Simulation summary

HSE06 predicts that YScInAl [P4mm] has a softest optical mode frequency at q = 0 (negative if unstable) of 113.1 1/cm.